DFT results

β-Si3N4 (space group P63/m), C on Si's site, charge -1, spin 1/2, about C1 symmetry, nucleus: Si with 4 N at 1.72 to 1.77 Å, 3.0 Å from the atom with the most spin
functional: HSE06
remark: this charge is never the stable one
local spin population from Voronoi analysis: 0.023 electrons
integrated s spin density inside the atomic PAW sphere: 0.008 electrons
N_p↑ − N_p↓ in the atom's PAW sphere: 0.010 electrons
d contribution to the site's PAW-sphere spin magnetisation: 0.002 electrons

product complex that precedes separation into MoOF3 and SiF(OSiH3)3 in the vapor-phase MoOF4 + Si(OSiH3)3 reaction, doublet; second reactant: a molecular model of an E′ centre, which is a threefold Si with an unpaired electron; surface modeled: silica
functional: ωB97X-D3(BJ)
entropy difference ΔS vs. free reactants (298 K, 1 bar): -204.1 J/(mol K)
Mo–O bond length (additional bond between the reactants): 2.18 Å
order of the additional molybdenum-oxygen bond between the two reacting species from Mayer analysis: 0.28
total Hirshfeld charge of the reactant 1 fragment: -0.30 e
total spin population on the atoms of the first reactant: 0.98

H2O(ad) + O(ad) → 2 OH(ad) on (211)-oriented Ir
functional: RPBE//rev-vdW-DF2
transition-state energy relative to the separately adsorbed reactants: 0.28 eV

hexagonal CdS (space group P6_3mc), growth-type intrinsic stacking fault (I1) on (0001), compressed by 3% perpendicular to the plane, with the work term for that constant stress included, periodic images 49 Å apart
functional: r2SCAN
remark: not checked against measurements
calculated band gap reduction: 0.016 eV
valence band maximum relative to that of the perfect crystal: 0.006 eV
conduction band offset relative to the perfect crystal (positive upward): -0.010 eV

cleavage of one O atom from adsorbed CH2C(O)CHCC to form CH2CCHCC* and O* on the Sc/Si termination of ScSi(010) (axes chosen so that c < a < b)
functional: rev-vdW-DF2
remark: this method missed its lab check
E_TS − E_IS, with the adsorbed reactant as initial state: 1.35 eV

HfCp2Cl2 adsorbed on 4H-SiC(0001), with one OH on each top Si atom, coverage 1.02 per nm², intact
functional: r²SCAN+rVV10
remark: an idealized termination
slab deformation energy: 0.05 eV
adsorbate deformation energy: 0.01 eV
adsorbate-surface interaction energy E_int at the adsorbed geometry: -0.72 eV
nonlocal dispersion contribution to the adsorption energy: -0.50 eV

zero-bias MIM junction of FE Hf0.5Zr0.5O2(001) (Pca2_1) with W(110) on both sides, 8 cation planes thick, ordered alloy, bcc W strained to fit the film, abrupt single-domain model, polarization counted from cubic fluorite, with La in place of all the outermost cations and 1/2 O removed for each outermost cation at its top interface
functional: PBEsol on r²SCAN+rVV10 geometries
remark: not checked against measurements; such voltages were far off in lab checks, mostly with the wrong sign
built-in potential at zero displacement field (top minus bottom electron barrier): 0.21 V

gas-phase reaction e + AlH2(SiH3) → SiH3⁺ + AlH2 + 2e
functional: B2GP-PLYP-D3(BJ)//ωB97X-D3(BJ)
remark: not checked against measurements
thermochemical reaction threshold ΔE(0 K): 10.94 eV

vacuum-separated ZrO2 (101) slab containing 8 cation planes and constructed from the non-centrosymmetric orthorhombic structure (space group Pca2_1), 4 adsorbed H2O per face in a 37 Å² cell, negative face given 1 H⁺ taken from the positive face, polar direction c
functional: one-shot HSE06 on r²SCAN+rVV10 orbitals and geometries
remark: this method missed its lab check; some molecules are loosely bound and turn easily; sensitive to the arrangement of H; the k-mesh can miss a band edge
bulk-based ionization potential (IP) of the positive polar face: 7.15 eV
ionization energy from the bulk VBM at the negative polar surface: 5.85 eV

NH3 adsorbed on bare Mo(110), coverage 0.89 per nm², intact
functional: rev-vdW-DF2
remark: the same calculation in r2SCAN+rVV10 missed its lab check
adsorption energy E_ads (negative = exothermic): -1.12 eV

wurtzite BeO doped with 50% Mg on the cation sites, zero stress, one Be24Mg24O48 special quasirandom structure (SQS)
functional: r²SCAN+rVV10
mean Z* of Be normal to the c axis: 1.81 e
mean Z*_∥(Be), parallel to c: 1.84 e
mean Z* of Mg normal to the c axis: 1.86 e
mean Z*_∥(Mg), parallel to c: 2.02 e
mean Z* of O normal to the c axis: -1.83 e
mean Z*_∥(O), parallel to c: -1.93 e

pseudomorphic Pd film on Mo(100), film thickness 1 ML
functional: r²SCAN+rVV10
remark: the slab's magnetism may be an artefact
work function: 4.89 eV
shortest bond from the contact layer to a substrate Mo atom: 2.72 Å
average Bader charge of the first-layer atoms: -0.49 e
layer-resolved Hirshfeld spin moment per atom of the top layer, absolute value: 0.01 μB
d-band center of the top layer relative to the Fermi level: -2.47 eV

one bromine atom incorporated on the silicon sublattice of CoSi at 4.4 Å below the Co/Si-terminated (100) face
functional: rev-vdW-DF2
remark: this method missed its lab check on pure metals; the clean slab may be magnetic
Br-for-Si substitutional energy with μ(Br) = E(HBr, gas) − ½E(H2, gas) and μ(Si) = E(solid Si) per atom: 5.03 eV

gaseous Rh(EtCp)(C2H4)2, name: (ethylcyclopentadienyl)bis(ethylene)rhodium
functional: ωB97M-V//ωB97X-D3(BJ)
remark: not checked against measurements
vertical ionization potential: 7.22 eV
adiabatic ionisation energy: 6.64 eV

an isolated pair of neutral Li and Bi atoms, lowest electronic state found, head-on collision, by centre-of-mass energy
functional: scalar-relativistic LDA
remark: not checked against measurements; lacks spin-orbit coupling, which matters here
r_min at 1 eV: 1.817 Å
r_min at 3 eV: 1.652 Å
r_min at 10 eV: 1.352 Å
r_min at 30 eV: 1.076 Å
r_min at 100 eV: 0.801 Å

reaction Ti(NH2)3(g) → Ti(NH2)2(g) + NH2(g)
functional: B2GP-PLYP-D3(BJ)//ωB97X-D3(BJ)
remark: not checked against measurements
bond strength (BDE, 0 K): 4.09 eV